r2SCAN+rVV10 gives an α-B6O (01-12)/orthorhombic Ca3VN3 (100) stack a work of separation of 2.08 J/m², a shortest distance across of 1.51 Å and an interface dipole of 2.81 eV. r2SCAN+rVV10 predicts that a D03 Fe3Si (110)/L12 PaIr3 (110) stack has a work of separation of 4.96 J/m², a shortest distance across of 2.49 Å and a contact potential of 0.264 eV. r2SCAN+rVV10 predicts that Im-3m Li(100) on Pm-3n Nb3Au(100) has a work of separation of 2.23 J/m², a shortest distance across of 2.56 Å and a contact potential of -1.48 eV. r2SCAN+rVV10 predicts that a layered LiNbO2 (0001)/tetragonal Zr3GeO8 (101) stack has a work of separation of 1.90 J/m², a shortest distance across of 1.88 Å and an interface dipole of -1.94 eV. r2SCAN+rVV10 predicts that I41/a ZrGeO4(112) on F-43m InSb(110) has a work of separation of 0.697 J/m², a shortest distance across of 2.12 Å and an interface dipole of 0.979 eV. r2SCAN+rVV10 gives a cubic CaO (100)/corundum-type Cr2O3 (10-11) stack a work of separation of 1.23 J/m², a shortest distance across of 1.96 Å and an interface dipole of -3.10 eV. r2SCAN+rVV10 predicts that Pm-3m PrCd(100) on R-3m PtCoO2(0001), fit 4 has a work of separation of 5.40 J/m², a shortest distance across of 2.27 Å and a contact potential of -2.39 eV. r2SCAN+rVV10 gives a cubic CoSi (110)/monoclinic Nb2Se3 (10-1) stack a work of separation of 0.588 J/m², a shortest distance across of 2.39 Å and a contact potential of 0.199 eV. r2SCAN+rVV10 gives bilayer MgMoTeO6 a work of separation of 0.514 J/m², a shear stiffness of 47.9 GPa/nm and a gap between the layers' outermost nuclei of 1.27 Å. r2SCAN+rVV10 gives a monoclinic SrBiO3 (010)/cubic ZrOS (110) stack a work of separation of 1.74 J/m², a shortest distance across of 2.02 Å and an interface dipole of -1.74 eV. r2SCAN+rVV10 gives a cubic MgSe2 (110)/monoclinic Cu2SiS3 (010) stack a work of separation of 0.620 J/m², a shortest distance across of 2.33 Å and an interface dipole of -0.419 eV. r2SCAN+rVV10 predicts that F-43m CdS(110) on F-43m CdSe(110), fit 2 has a work of separation of 0.404 J/m², a shortest distance across of 2.56 Å and an interface dipole of -0.0468 eV. r2SCAN+rVV10 predicts that a body-centered cubic Ta (110)/cubic Cu3Au (111) stack, fit 4 has a work of separation of 3.93 J/m², a shortest distance across of 2.59 Å and a contact potential of 0.0802 eV. r2SCAN+rVV10 gives a tetragonal Ta4N5 (001)/cubic CdTe (110) stack (remark: this method failed a lab check: work of separation) a work of separation of 0.653 J/m². r2SCAN+rVV10 predicts that a D0a Cu3Al (001)/monoclinic NbTe2 (20-1) stack has a work of separation of 0.917 J/m², a shortest distance across of 2.52 Å and a contact potential of -0.179 eV. r2SCAN+rVV10 predicts that Fm-3m ThGe(100) on P6/mmm NbB2(10-11) has a work of separation of 2.67 J/m², a shortest distance across of 2.41 Å and a contact potential of -0.629 eV. r2SCAN+rVV10 predicts that P212121 Ag2SiO3(010) on P42/mnm CoF2(100) has a work of separation of 0.715 J/m², a shortest distance across of 1.88 Å and an interface dipole of -0.320 eV. r2SCAN+rVV10 predicts that P6/mmm SrAg5(10-10) on Pm-3m CsPbBr3(100) (remark: this method failed a lab check: work of separation) has a work of separation of 1.14 J/m². r2SCAN+rVV10 gives a face-centered cubic Al (110)/orthorhombic Nd2S3 (101) stack, fit 3 (remark: this method failed a lab check: work of separation) a work of separation of 0.956 J/m². r2SCAN+rVV10 gives a hexagonal Sm (0001)/monoclinic TaAs2 (10-1) stack a work of separation of 2.93 J/m², a shortest distance across of 2.75 Å and a contact potential of -1.70 eV. r2SCAN+rVV10 gives a trigonal Ge2As2Te5 (0001)/α-BaCu2Se2 (100) stack, fit 2 a work of separation of 0.632 J/m², a shortest distance across of 2.52 Å and an interface dipole of -0.394 eV. r2SCAN+rVV10 gives R-3m PtCoO2(0001) on Aea2 Si2CN4(100) (remark: this method failed a lab check: work of separation) a work of separation of 3.06 J/m². r2SCAN+rVV10 gives a cubic LaPd3 (100)/NaCl-type ThP (100) stack, fit 2 a work of separation of 2.83 J/m², a shortest distance across of 2.35 Å and a contact potential of 1.97 eV. r2SCAN+rVV10 gives a cubic CoSi2 (111)/tetragonal InBi (001) stack, fit 2 a work of separation of 1.36 J/m², a shortest distance across of 2.54 Å and a contact potential of 0.732 eV.